{"compound": "CH₃CH(CH₃)O/TiN(100), N/Ti-terminated surface", "system": "lateral cell area: 1.07 nm²", "method": "rev-vdW-DF2", "remark": "lies above a mixture of thinner and denser layers in rev-vdW-DF2", "Φ at 1.9 adsorbates per nm² [eV]": 3.20, "mean Bader partial charge summed over each adsorbate, at 1.9 adsorbates per square nanometer [e]": -0.57, "Φ at 2.8 adsorbates per nm² [eV]": 3.28, "mean Bader partial charge summed over each adsorbate, at 2.8 adsorbates per square nanometer [e]": -0.57}